LiPbO(OH) in Pmn21
functional: r2SCAN
net moment: 0.0 μB per atom

trigonal BaNiCo₂O₆ in P3̄1m, temperature: 300
functional: Boltzmann equation in PET-MAD, on a structure that the potential relaxed and DFT didn't
share of the lattice thermal conductivity that is tunnelling between modes at 300 K by the Boltzmann equation in a learned potential: 2 %
share of the heat-carrying phonons' scattering that is by four-phonon collisions at 300 K by the Boltzmann equation in a learned potential: 5 %
free path beyond which half of the heat is carried at 300 K by the Boltzmann equation in a learned potential: 26.2 nm

zircon-type LuPO4 in I41/amd
functional: r²SCAN+D4
net moment: 0.0 μB per atom

BaP2O5F2 in C2
functional: r2SCAN
volume: 14 Å³ per atom

hexagonal ThAlB in P6₃/mmc
functional: r²SCAN+rVV10
net moment: 0.0 μB per atom

rhombohedral Hf₂In₂CCl₂ in R3̄m
functional: r²SCAN+rVV10
energy of formation: -1.2 eV per atom

orthorhombic lutetium borate in Cmcm
functional: HSE06
computed least direct gap: 6.23 eV

orthorhombic ZnPdPt₂O₆ in Cmmm
functional: r2SCAN
density: 9.80 g/cm³
energy above competing phases: -38 meV/atom
cohesive energy: 4.26 eV/atom